Computed values

The (10-1) surface plane of Cu3CoP4O16 [Pm] (O termination above 2 O) was studied in r2SCAN meta-GGA, where its electron work function equals 7.89 eV.